We ran r2SCAN+rVV10 on layered hexagonal (held flat) GaN with Y on 33.3% of the cation sites (clamped to the wurtzite phase's (0001) plane at +2% biaxial strain, one quasi-random Ga32Y16N48 cell) and found that its average QTAIM atomic charge of Ga is 1.62 e, its average QTAIM atomic charge of Y is 1.98 e and its average QTAIM atomic charge of N is -1.74 e.